Computed values

otherwise H-covered Si(110), reaction SiHCl3(g) → SiHCl2* + Cl* (dissociative adsorption) at two bonded surface atoms (bare Si and bare Si), 1.25 nm² cell by r2SCAN+rVV10 => TS distance between the two Si atoms that become bonded 3.06 angstrom, d(Cl–Si) at the TS (bond formed) 2.41 angstrom, TS bond length of the Si–Cl bond that is cleaved 2.19 angstrom, lower bound on the size of the imaginary frequency along the reaction coordinate at the TS 98 cm^-1